Calculated properties

formula; system; functional; remark; quadrupole coupling C_Q of ¹¹⁵In [MHz]; field-gradient asymmetry η
amorphous InGaZnO4 with a low mass density of 4.75 g cm⁻³; In atom (bonded to 5 O at 2.04 to 2.24 Å), quenched structure 8, no defects; r2SCAN meta-GGA; "such values missed their lab check, which had only other elements; a learned potential made the glass"; -101; 0.54